Computed values

[r2SCAN+rVV10] SiMe3Cl adsorbed on bare anatase TiO2(101), molecular adsorption, coverage 0.86 nm⁻² (remark: not checked against measurements; at best metastable, as a reacted form is lower in r2SCAN+rVV10): adsorption energy E_ads (negative = exothermic) = -0.75 eV
[rev-vdW-DF2//r2SCAN+rVV10] CH2-adsorbed α-cristobalite SiO2 (101) surface, 4.9 single silanol groups/nm², molecular adsorption, coverage 0.61 nm⁻² (remark: the same calculation in r2SCAN+rVV10 missed its lab check; at best metastable, as a reacted form is lower in r2SCAN+rVV10): adsorption energy E_ads (negative = exothermic) = -0.89 eV